First-principles data

According to PBEsol, hcp V has a DOS near E<sub>F</sub> (about ±0.2 eV) of 1.694 states/eV per atom, a mean Fermi velocity ⟨v<sub>F</sub>⟩ of 3.259 10⁵ m/s and an E − E<sub>bcc</sub> of 263.9 meV atom⁻¹.
At the PBEsol level, Co<sub>6</sub>MoTa [I4mm, #107] shows a DOS near E<sub>F</sub> (about ±0.2 eV) of 1.101 states/eV per atom.
At the r²SCAN level, Ga<sub>2</sub>GeN [P6<sub>3</sub>/mmc, #194] (at 12 GPa) shows a DOS near E<sub>F</sub> (about ±0.2 eV) of 0.276 states/eV per atom.
According to mBEEF, kotulskite (PdTe) [P6<sub>3</sub>/mmc, #194] (+2.25% shear strain between [0001] and [1-100]) has a DOS near E<sub>F</sub> (about ±0.2 eV) of 0.499 states/eV per atom and a mean Fermi velocity ⟨v<sub>F</sub>⟩ of 6.057 10⁵ m/s.
According to HISS, Hf<sub>4</sub>MnPd<sub>3</sub> [P4/mmm, #123] (on the lattice of Ti4MnPd3) has a DOS near E<sub>F</sub> (about ±0.2 eV) of 0.603 states/eV per atom.
At the OFR2 level, Ga<sub>3</sub>MgRu<sub>4</sub> [R-3m, #166] shows a DOS near E<sub>F</sub> (about ±0.2 eV) of 1.027 states/eV per atom.
According to PBEsol, Ga<sub>2</sub>InP<sub>2</sub>Sb [Imm2, #44] (+1.5% biaxial strain in the (010) plane, other dimensions held) has a DOS near E<sub>F</sub> (about ±0.2 eV) of 0.021 states/eV per atom, an E<sub>strained</sub> − E<sub>unstrained</sub> of 4.850 meV atom⁻¹ and an average in-plane normal stress (+ tensile, − compressive) of 2.179 GPa.
According to LDA, Rh8Cu [I4/mmm] (at 4 GPa) has a DOS near E<sub>F</sub> (about ±0.2 eV) of 1.658 states/eV per atom.
According to vdW-DF, Co<sub>2</sub>LiSi [Fm-3m, #225] has a DOS near E<sub>F</sub> (about ±0.2 eV) of 0.613 states/eV per atom and a mean Fermi velocity ⟨v<sub>F</sub>⟩ of 3.702 10⁵ m/s.
According to PBEsol, Au<sub>7</sub>Ge [Fm-3m, #225] (remark: doubtful) has a DOS near E<sub>F</sub> (about ±0.2 eV) of 0.316 states/eV per atom.
At the SCAN+rVV10 level, Al<sub>2</sub>CoSr [Cmcm, #63] shows a DOS near E<sub>F</sub> (about ±0.2 eV) of 0.608 states/eV per atom.
At the LDA level, Au<sub>3</sub>Sn [Fm-3m, #225] shows a DOS near E<sub>F</sub> (about ±0.2 eV) of 0.209 states/eV per atom, a mean Fermi velocity ⟨v<sub>F</sub>⟩ of 10.93 10⁵ m/s, an elastic modulus C<sub>11</sub> of 127.7 GPa, an elastic modulus C<sub>12</sub> of 141.0 GPa and an elastic modulus C<sub>44</sub> of 25.88 GPa.
At the PBEsol level, CMgSn<sub>3</sub> [Pm-3m, #221] shows a DOS near E<sub>F</sub> (about ±0.2 eV) of 0.604 states/eV per atom.
At the AM05 level, NbPt3 [Pm-3m] (-0.75% uniaxial strain along [001]) shows a DOS near E<sub>F</sub> (about ±0.2 eV) of 1.384 states/eV per atom and a mean Fermi velocity ⟨v<sub>F</sub>⟩ of 2.470 10⁵ m/s.
According to r²SCAN, Ir3Ni [R-3m] has a DOS near E<sub>F</sub> (about ±0.2 eV) of 1.055 states/eV per atom, a mean Fermi velocity ⟨v<sub>F</sub>⟩ of 4.797 10⁵ m/s, a spin polarization near the Fermi level of -20.41 % and a maximum spin magnetic moment on a single atom of 0.566 Bohr magnetons.
At the HSE06 level, AlMg<sub>2</sub>Zn [Amm2, #38] shows a DOS near E<sub>F</sub> (about ±0.2 eV) of 0.293 states/eV per atom and a mean Fermi velocity ⟨v<sub>F</sub>⟩ of 11.50 10⁵ m/s.
At the AM05 level, Ru<sub>2</sub>Si<sub>4</sub>TaTi [P4mm, #99] shows a DOS near E<sub>F</sub> (about ±0.2 eV) of 0.647 states/eV per atom.
According to r²SCAN, FeNi<sub>4</sub>Pd<sub>3</sub> [Immm, #71] has a DOS near E<sub>F</sub> (about ±0.2 eV) of 0.960 states/eV per atom, a spin polarization near the Fermi level of -78.03 % and a maximum spin magnetic moment on a single atom of 3.396 Bohr magnetons.
At the PBEsol level, Ni2SnCuIn2 [P3m1] shows a DOS near E<sub>F</sub> (about ±0.2 eV) of 0.575 states/eV per atom.
According to r2SCAN-L, Hf4RuAg3 [P4/mmm] has a DOS near E<sub>F</sub> (about ±0.2 eV) of 0.921 states/eV per atom.
According to vdW-DF, ZrIr2Au [P4/mmm] (-2% uniaxial strain along [001]) has a DOS near E<sub>F</sub> (about ±0.2 eV) of 0.747 states/eV per atom and a mean Fermi velocity ⟨v<sub>F</sub>⟩ of 3.512 10⁵ m/s.
At the LDA level, NbNiAs [P-62m] shows a DOS near E<sub>F</sub> (about ±0.2 eV) of 0.622 states/eV per atom, a Hill shear modulus of 78.55 GPa, a Young's modulus E in the Hill approximation of 210.4 GPa, an elastic modulus C<sub>11</sub> of 321.5 GPa, an elastic modulus C<sub>12</sub> of 138.6 GPa and an elastic modulus C<sub>13</sub> of 193.8 GPa.
According to HSE06, Ag<sub>4</sub>Au<sub>3</sub>In<sub>2</sub> [C2/m, #12] has a DOS near E<sub>F</sub> (about ±0.2 eV) of 0.264 states/eV per atom.
According to AM05, TaAl2 [Fddd] has a DOS near E<sub>F</sub> (about ±0.2 eV) of 0.995 states/eV per atom.
According to r²SCAN, VPd2 [Immm] (-1% biaxial strain in the (010) plane) has a DOS near E<sub>F</sub> (about ±0.2 eV) of 0.783 states/eV per atom, a mean Fermi velocity ⟨v<sub>F</sub>⟩ of 4.315 10⁵ m/s, an E<sub>strained</sub> − E<sub>unstrained</sub> of 1.479 meV atom⁻¹ and an average in-plane normal stress (+ tensile, − compressive) of -1.893 GPa.
At the r2SCAN+rVV10 level, Ni<sub>3</sub>Ti<sub>2</sub>V [R-3m, #166] shows a DOS near E<sub>F</sub> (about ±0.2 eV) of 1.273 states/eV per atom.
According to HSE06, Al<sub>3</sub>AsN<sub>3</sub>Sb [Cm, #8] (on the lattice of InAl3N3Sb) has a DOS near E<sub>F</sub> (about ±0.2 eV) of 0.056 states/eV per atom.
At the r²SCAN level, Cu3Ga2Sn [Amm2] shows a DOS near E<sub>F</sub> (about ±0.2 eV) of 0.357 states/eV per atom.
According to WC, Ag<sub>3</sub>Al<sub>3</sub>Co<sub>2</sub> [P4/mmm, #123] (at 10 GPa) has a DOS near E<sub>F</sub> (about ±0.2 eV) of 0.443 states/eV per atom, a spin polarization near the Fermi level of 9.12 % and a maximum spin magnetic moment on a single atom of 0.428 Bohr magnetons.
According to MS2, Ir<sub>3</sub>Mo [P6<sub>3</sub>/mmc, #194] (remark: doubtful: the average over energy may be far from the value at the Fermi level itself, and can even change the other way) has a DOS near E<sub>F</sub> (about ±0.2 eV) of 0.584 states/eV per atom.
According to PBEsol, Ag<sub>3</sub>Sn [P6<sub>3</sub>/mmc, #194] has a DOS near E<sub>F</sub> (about ±0.2 eV) of 0.270 states/eV per atom.
According to HSEsol, D019 Co<sub>3</sub>W (+2.4% biaxial strain in the (0001) plane, other dimensions held) has a DOS near E<sub>F</sub> (about ±0.2 eV) of 0.288 states/eV per atom, a spin polarization near the Fermi level of -7.93 % and a maximum spin magnetic moment on a single atom of 1.164 Bohr magnetons.